a-InGaZnO₄ (cooling rate 270 K/ps), In atom (bonded to 5 O; to 6 O without the defect; 2.43 Å from the defect) at an O vacancy (charge 0; the missing O was bonded to 1 In, 1 Ga and 1 Zn; nearest metals Ga at 1.6 Å, In at 2.4 Å, Zn at 2.5 Å, Zn at 2.8 Å and In at 3.0 Å) / LAK on r²SCAN geometries (remark: such values missed their lab check, which had only other elements; a learned potential made the glass; it may ionize in a larger cell; the sign means little, as η is near 1) / QCC C_Q for In-115: 276 MHz